DFT results

HSE06 on r2SCAN geometries run on amorphous InGaZnO4 cooled from the melt at 270 K/ps, O atom (bonded to 2 In and 1 Zn; 3.64 Å from the defect) at interstitial H (charge -1; as a hydroxyl; nearest metals Ga at 2.4 Å, In at 2.6 Å, In at 2.6 Å, Zn at 3.0 Å and Ga at 3.2 Å) (remark: such values missed their lab check; a learned potential made the glass; it may ionize in a larger cell; metals trap two of the electrons, and in HSE06 such forms are almost never as stable as charge +1; includes a lasting rearrangement of the glass) finished: C_Q(¹⁷O) = 5.01 MHz
HSE06 on r2SCAN geometries run on amorphous indium gallium zinc oxide with an atomic ratio of In:Ga:Zn = 4:2:3, O atom (bonded to 1 In, 1 Ga and 1 Zn; 3.17 Å from the defect) at an O vacancy holding two H (charge +2; as one H on metal and a hydroxyl; the missing O was bonded to 3 In and 1 Zn; nearest metals In at 2.0 Å, Zn at 2.1 Å, In at 2.3 Å, In at 2.7 Å and Ga at 3.1 Å) (remark: such values missed their lab check; a learned potential made the glass) finished: C_Q(¹⁷O) = 5.25 MHz
LAK on r2SCAN geometries run on amorphous Ga2O3, O atom (bonded to 3 Ga; 3.04 Å from the defect) at an O vacancy holding two H (charge +2; as one H on metal and a hydroxyl; the missing O was bonded to 3 Ga; nearest metals Ga at 1.8 Å, Ga at 1.8 Å, Ga at 2.6 Å, Ga at 3.1 Å and Ga at 3.5 Å) (remark: such values missed their lab check; a learned potential made the glass) finished: C_Q(¹⁷O) = 5.86 MHz
LAK on r2SCAN geometries run on amorphous indium gallium zinc oxide with an atomic ratio of In:Ga:Zn = 1:3:2, O atom (bonded to 2 Ga; 1.70 Å from the defect) at interstitial H (charge -1; as a hydroxyl; nearest metals Ga at 2.3 Å, Zn at 2.6 Å, Ga at 2.7 Å, Zn at 2.9 Å and Zn at 3.3 Å) (remark: such values missed their lab check; a learned potential made the glass; metals trap two of the electrons, and in HSE06 such forms are almost never as stable as charge +1) finished: C_Q(¹⁷O) = 3.89 MHz